Compound, Space group, Functional, Formation energy per atom [eV per atom], experiment
NTm, "Fm-3m, cubic", DFT (PBE), -1.80, formation enthalpy -334 kJ/mol (rock salt)
Cu3LiSe4Zr, "P-43m, cubic", DFT (PBE), -0.73, -
AlMgSc, "Cmmm, orthorhombic", DFT (r2SCAN), -0.26, -
FeSb, "Cmcm, orthorhombic", DFT (r2SCAN), 0.09, "FeSb (P63/mmc): formation enthalpy -10 kJ/mol, or -0.0518 eV/atom (298 K)"
CdPt3O6, Cmmm, DFT (r2SCAN), -0.84, -
PbO, P213, DFT (r2SCAN), -1.19, "PbO (litharge, P4/nmm): formation enthalpy -217.3 kJ/mol (298 K)"
SrNi2F6, R32, DFT (r2SCAN), -2.86, -
Sr4NiTaO8, Imma, r²SCAN+U, -2.91, -
Si4H9Cl5, P1, r²SCAN+D4, -0.43, -
EuIr3Si2, "Imma, orthorhombic", DFT (PBE), -0.85, -
FeH6K2Sr, "Fm-3m, cubic", DFT (PBE), -0.18, -
AsISr2, "R-3m, rhombohedral", HSEsol, -1.63, -
FeNa2Po2, "Ibam, orthorhombic", r²SCAN+rVV10, -0.49, -
Ba2CrTaO6, R3m, DFT (r2SCAN), -3.09, -
B7F3O9, "R3, rhombohedral", DFT (PBE), -2.46, -
AuKO2, "Cmcm, orthorhombic", DFT (PBE), -0.79, -
BeLi4N2, "Immm, orthorhombic", DFT (r2SCAN), -0.65, -
Cl5CsRa2, "I4/mcm, tetragonal", r²SCAN+rVV10, -2.76, -
GeMgMn, "P4/nmm, tetragonal", DFT (r2SCAN), -0.24, -
MoO8P2, "C2, monoclinic", r²SCAN+U, -2.18, -
SnTi5, "Cmmm, orthorhombic", DFT (r2SCAN), -0.19, -
GdSI, Pmmn, r²SCAN+D3, -2.04, -
lacunar spinel GaSe8V4, "F-43m, cubic", DFT (PBE), -0.74, -
Fe2GaPt, "P4/mmm, tetragonal", DFT (r2SCAN), -0.32, -
AuNiZr, "I4mm, tetragonal", DFT (r2SCAN), -0.52, -
Br5S2Tc3, "R3, rhombohedral", r²SCAN+rVV10, -0.63, -
CaHN, "Pnma, orthorhombic", DFT (r2SCAN), -0.90, -
RbBaInTe3, Cmcm, DFT (PBE), -1.06, -
F6InTa, "Fm-3m, cubic", DFT (PBE), -2.94, -
Br6Ge2Sr, "R3, rhombohedral", vdW-DF-cx, -1.05, -
AlAs2LiSr, "I-4m2, tetragonal", DFT (r2SCAN), -1.00, -
ClF3O2P2, "P21, monoclinic", r²SCAN+rVV10, -2.14, -